Computed values

formula, system, method, remark, result
hydrogen interstitial defect in amorphous In-Ga-Zn oxide of metal composition In:Ga:Zn = 3:1:2, "simulation cell of 168 atoms, sample ID 3", HSE06 (relaxed in HSE06), "a learned potential made the glass; the activation energy is too high, to judge by measurements; corrected for the glass's own relaxation", "minimax barrier for long-range diffusion starting at the lowest-energy site, charge state +1 1.34 eV"
hydrogen interstitial defect in amorphous In-Sn-Zn oxide of metal composition In:Sn:Zn = 1:1:1, "simulation cell of 150 atoms, sample ID 3", HISS, "a learned potential made the glass; the activation energy is too high, to judge by measurements on In-Ga-Zn oxides", "minimax barrier for long-range diffusion starting at the lowest-energy site, charge state +1 1.22 eV"
hydrogen interstitial defect in amorphous In-Si-Zn oxide of metal composition In:Si:Zn = 3:1:2, "simulation cell of 145 atoms, sample ID 1", r2SCAN meta-GGA, "a learned potential made the glass; the activation energy is too high, to judge by measurements on In-Ga-Zn oxides", "minimax barrier for long-range diffusion starting at the lowest-energy site, charge state +1 1.32 eV"
H interstitial in amorphous In-Sn-O (In:Sn = 5:1), "simulation cell of 155 atoms, sample ID 4", HSE06 (relaxed in HSE06), "a learned potential made the glass; the activation energy is too high, to judge by measurements on In-Ga-Zn oxides", "minimax barrier for long-range diffusion starting at the lowest-energy site, charge state +1 1.51 eV"
H interstitial in amorphous Sn-Zn-O (Sn:Zn = 1:1), "simulation cell of 155 atoms, sample ID 2", HSE06 hybrid DFT, "a learned potential made the glass; the activation energy is too high, to judge by measurements on In-Ga-Zn oxides", "minimax barrier for long-range diffusion starting at the lowest-energy site, charge state +1 1.19 eV"
"V_O defect in amorphous In-Ga oxide, In/Ga = 1/2", "simulation cell of 180 atoms, sample ID 4", HSE06 (relaxed in HSE06), a learned potential made the glass; not checked against measurements; corrected for the glass's own relaxation, "minimax barrier for long-range diffusion starting at the lowest-energy site, charge state +2 1.52 eV"
hydrogen interstitial defect in amorphous In-W-Zn oxide of metal composition In:W:Zn = 3:1:2, "simulation cell of 155 atoms, sample ID 3", HSE06 hybrid DFT, "a learned potential made the glass; the activation energy is too high, to judge by measurements on In-Ga-Zn oxides", "minimax barrier for long-range diffusion starting at the lowest-energy site, charge state +1 1.34 eV"
V_O in amorphous In-Ga-Zn-O (In:Ga:Zn = 10:1:1 at. ratio), "simulation cell of 177 atoms, sample ID 1", HSE06 hybrid DFT, a learned potential made the glass; not checked against measurements; a lower path may be missing, "minimax barrier for long-range diffusion starting at the lowest-energy site, charge state +2 1.76 eV"
V_O in amorphous In-Ga-Zn-O (In:Ga:Zn = 3:1:1 at. ratio), "simulation cell of 168 atoms, sample ID 7", HISS, a learned potential made the glass; not checked against measurements; corrected for the glass's own relaxation, "minimax barrier for long-range diffusion starting at the lowest-energy site, charge state +2 1.29 eV"